First-principles data

hybrid DFT (HSE06) run on Rb2Ag2SeTe [P-6m2, #187], -1% biaxial strain in the (10-10) plane finished: c = 10.12 Å, mass density = 5.078 g/cm^3, mean NN distance = 3.020 Å, distance from selenium to the closest atom in its first coordination shell = 2.711 Å, longest center-to-vertex distance in the Se coordination polyhedron = 2.730 Å, relative change in the (10-10) interplanar spacing = 0.590 %
GFN1-xTB (tight binding) run on Si4GeSn3 [Pmm2], +1.6% biaxial strain in the (010) plane finished: lowest Γ-point phonon frequency excluding acoustic modes (imaginary reported as negative) = 44.70 1/cm
DFT (r2SCAN) run on PbSn4SeTe4 [I4mm] finished: mean atomic volume = 32.3 Å^3/atom
GFN1-xTB (tight binding) run on In2Al3As3P2 [R3m, #160], -1% biaxial strain in the (0001) plane finished: total energy per atom referenced to zero strain = 1.776 meV/atom, mean biaxial stress (tension positive) = -1.226 GPa
DFT (LDA) run on Hf2ZrVN4 [Pmmm, #47], on the lattice of Hf2ZrTiN4 finished: electronic DOS in a window of about ±0.2 eV centered on the Fermi energy = 0.499 states/eV per atom, electron spin polarization in an energy window around E_F = 16.74 %, maximum local spin moment = 0.634 μ_B
DFT (r2SCAN) run on Ag4Au2TaNbS8 [P-4m2, #115] finished: lowest Γ-point phonon frequency excluding acoustic modes (imaginary reported as negative) = 18.01 1/cm
WC run on rock-salt BaTe [Fm-3m], -0.75% biaxial strain in the (001) plane finished: total energy per atom referenced to zero strain = 1.377 meV/atom, mean biaxial stress (tension positive) = -0.693 GPa
GAM run on H4SnNBr3 [R3, #146] finished: electron band mass = 0.83 mₑ